First-principles data

When an isolated sheet of WSeTe (+1.5% biaxial strain in its plane) is calculated with GGA-PBE, the E$_{strained}$ − E$_{unstrained}$ is 5.594 meV per atom and the avg. in-plane σ$_{2D}$ (tension > 0) is 1.705 N/m.
We ran GGA-PBEsol on W3MoO12 (P4mm) (+2% biaxial strain in the (001) plane) and found that its strain perpendicular to the (001) plane is -1.485 %.
We ran GGA-PBEsol on GeSiCSn (P3m1) (-2% biaxial strain in the (0001) plane) and found that its theoretical band gap E$_{g}$ is 0.00 eV.
When Ta3Mo2CrN6 (C2/m) is calculated with GGA-PBEsol, the D(E) averaged from about 0.4 eV below to about 0.4 eV above E$_{F}$ is 0.391 states/eV per atom.
When In10GaPb (C2) is calculated with PET-OMAD-S (machine-learned potential), the volume is 25.5 A^3/atom.
We ran GGA-PBE on NaLaZr$_{2}$O$_{6}$ (I-42m) (+1.5% biaxial strain in the (001) plane) and found that its lattice parameter a is 5.821 angstrom, its cell parameter along the c axis is 8.316 angstrom, its crystal density is 5.190 g/cc, its average distance from each atom to its closest neighbor is 2.200 angstrom, its shortest Na nearest-neighbour distance is 2.699 angstrom and its first-shell Na bond distance (max.) is 2.910 angstrom.
When Li2O (Pn-3m) is calculated with PET-OMat-S (machine-learned potential), the softest optical mode frequency at q = 0 (negative if unstable) is -133.9 cm⁻¹.
When Fe$_{5}$Co$_{3}$ (Cmmm) (-1.5% biaxial strain in the (001) plane) is calculated with MEAM (force field), the volume is 11.3 A^3/atom.
When CoHgAsBr (P3m1) is calculated with GGA-PBE, the theoretical band gap E$_{g}$ is 0.00 eV.
We ran GGA-PBEsol on BaGdSi$_{4}$ (Immm) (-1% biaxial strain in the (010) plane) and found that its D(E) averaged from about 0.2 eV below to about 0.2 eV above E$_{F}$ is 0.498 states/eV per atom, its spin polarisation near the Fermi level is -15.52 %, its largest atomic spin magnetic moment is 6.751 Bohr magnetons, its E$_{strained}$ − E$_{unstrained}$ is 2.101 meV per atom and its average in-plane stress (tensile positive) is -1.494 GPa.
When Ti$_{2}$Co$_{3}$Al$_{3}$ (P-4m2) (+1.5% biaxial strain in the (001) plane) is calculated with GGA-PBE, the lattice parameter a is 3.749 angstrom, the cell parameter along the c axis is 7.673 angstrom, the crystal density is 5.443 g/cc, the average distance from each atom to its closest neighbor is 2.624 angstrom, the shortest Ti nearest-neighbour distance is 2.621 angstrom and the first-shell Ti bond distance (max.) is 2.745 angstrom.
We ran AM05 on TiOsSb (P31m) (remark: doubtful: it includes the strain energy of another functional's geometry) and found that its formation energy from the elements is -0.18 eV/atom.